* WMoTe4 (space group P-6m2), at 3 GPa: LDA directionally averaged hole effective mass (harmonic mean) 1.203 m₀
* Ni5PtMn2 (space group P4/mmm): r2SCAN (remark: doubtful: it includes the strain energy of another functional's geometry) ΔH_f -0.27 eV/atom